Computed values

a-InGaZnO4, O atom (neighbours Ga at 1.85 Å (which has 4 O), Zn at 2.05 Å (5 O), In at 2.17 Å (5 O), In at 2.42 Å (5 O)), defect-free, quenched sample 6
functional: DFT (r2SCAN)
remark: not checked against measurements; a learned potential made the glass
initial-state O 1s binding-energy shift (relative to its element's mean in the defect-free film): 0.20 eV